DFT results

## freestanding ZrO2 membrane with (101) faces and 8 cation layers, derived from the polar oIII polymorph (Pca2_1), polar axis c, with 3 NH3 taken up on each face per 37 Å² cell
r²SCAN+rVV10 results
remark: not checked against measurements; it may have no barrier to the lower form; only metastable
deviation of the cation interplanar spacing d_7,8 from its bulk value (planes indexed from the surface with positive polarization charge): -3.4 %